Computed values

Ca2ZnRhO5 [Cmc21] | r²SCAN | 3d orbital population per Zn atom (occupied states) 9.9 | zinc 3d band centre (filled states only, Fermi level at zero) -5.41 eV | 4d orbital population per Rh atom (occupied states) 7.1 | rhodium 4d band centre (filled states only, Fermi level at zero) -3.33 eV | 2p orbital population per O atom (occupied states) 5.2 | oxygen 2p band centre (filled states only, Fermi level at zero) -3.21 eV
monoclinic NpCa₂Rb₃O₆ [C2/m] | r²SCAN | magnetic moment per atom 0.17 μB/atom
trigonal ordered Sr₀.₅Ca₀.₅PdAs [P3̄m1] | r²SCAN | modulus of rigidity 30.5 GPa | Young's modulus (Y) 80.3 GPa | ν 0.32 | density 6.02 g/cm3 | bulk modulus B 67.4 GPa | universal anisotropy index A^U 0.49
monoclinic Zn₂BaK₂Se₄ [C2/m] | r²SCAN+rVV10 | absolute value of the nuclear quadrupole coupling constant of barium 63.3 MHz | highest NQR transition frequency for Ba 35.4 MHz | EFG V_zz (Zn) -3.67 ×10²¹ V/m² | zinc electric field gradient (EFG) asymmetry parameter 0.10 | absolute value of the nuclear quadrupole coupling constant of zinc 10.8 MHz | highest NQR transition frequency for Zn 3.24 MHz
CoPd2O6 [P-31m] | r²SCAN+U+rVV10 | paramagnetic Curie temperature θ_p -12 K
trigonal GaLiCs₂Cl₆ [P3̄m1] | HSE | computed energy band gap 4.91 eV
cubic IrMoNbZr [F4̄3m] | r²SCAN | 4d orbital population per Zr atom (occupied states) 3.0 | zirconium 4d band centre (filled states only, Fermi level at zero) -3.03 eV | 4d orbital population per Nb atom (occupied states) 4.1 | niobium 4d band centre (filled states only, Fermi level at zero) -2.97 eV | 4d orbital population per Mo atom (occupied states) 5.5 | molybdenum 4d band centre (filled states only, Fermi level at zero) -2.19 eV
hexagonal SnSeS [P6₃mc] | r²SCAN+rVV10 | ΔE(VB1–VB2) 0.00 eV